Calculated properties

formula  symmetry  functional  formation energy from the elements [eV/atom]
Ga2SiS  No. 115  r²SCAN+rVV10  -0.30
SrPrCuSe3  Pnma  r²SCAN+rVV10  -1.78